| formula | space group | system | functional | remark | result |
|---|---|---|---|---|---|
| Ga6P4AsSb | Pm | neutral Sb-on-Ga antisite (site 1 of 6), 24-atom cell | TASK | - | computed gap between filled and empty levels 0.000 eV |
| Sc3InTi2Zn2N2 | Fmmm | - | PET-OMat-S (machine-learned potential) | - | formation energy -0.71 eV/atom |
| TiSn3S3Se5 | Pm | - | r²SCAN+D3(BJ) | doubtful | hole mass (harmonic mean over directions) 0.786 m_e |
| Sc4Zr | I4/m | (110) surface, 5.1 Å film | r2SCAN | - | density of states within about 0.2 eV of the Fermi level 2.209 states/eV per atom |
| Al5N4As | Cm | tin-on-aluminum substitution (next to 4 N), sublattice concentration 1/15 | PBEsol | - | density of states within about 0.4 eV of the Fermi level 0.123 states/eV per atom |
| BaPtNiAl5 | Imm2 | - | r2SCAN | - | lattice constant a 4.131 Å; lattice constant b 7.206 Å; lattice constant c 10.31 Å; density 5.689 g/cm³; mean distance to the nearest neighbour 2.541 Å; shortest distance between two atoms 2.259 Å |
| HfTa5C6 | P-3m1 | neutral Ta-on-Hf antisite, 48-atom cell | r²SCAN+SOC | - | density of states within about 0.4 eV of the Fermi level 0.289 states/eV per atom |
| La3NiCu3 | C2/m | - | PET-OMat-S (machine-learned potential) | - | volume 22.8 Å³/atom |
| YPtAg2 | I4/mmm | neutral missing silver atom, supercell of 36 atoms | r2SCAN | - | density of states within about 0.4 eV of the Fermi level 0.301 states/eV per atom |
| V2PdAgS4 | P-3m1 | (11-20) surface, 6.2 Å film | r2SCAN | - | work function 4.75 eV |
| Pd2Ag5 | C2/c | (001) surface, 11.0 Å film | HSE06 | - | work function 4.22 eV |
| ScB4(100) slab | P4/mbm | t_film = 3.5 Å | HSE06 | doubtful: it includes the strain energy of another functional's geometry | surface energy 2.05 J/m2 |
| SrCa2V2O8 | C2/m | - | HSE06 | - | computed band gap 5.16 eV |
| SrAu6Ge | R-3m | - | LDA | doubtful: it includes the strain energy of another functional's geometry | formation energy -0.12 eV/atom |
| Ta3MnRu2(110) slab | P4/mmm | t_film = 4.3 Å | HSE06 | - | work function 4.56 eV |
| Ce2Ru2Al(010) slab | Cmce | t_film = 9.9 Å | SG4 | - | computed band gap 0.00 eV |